Sc2Pt2Ni2ZnIn (P-4m2, #115); r2SCAN+rVV10 (remark: doubtful: the cell and its end members may not have kept one structure); energy of mixing from ScPtNiZn and ScPtNiIn in the I-4m2 structure: 22.65 meV/atom